DFT results

At the DFT-PBEsol level, the monoclinic BaH4O2Br2(001) surface in No. 15 (film thickness 15.2 Å) shows a calculated E_g of 4.48 eV.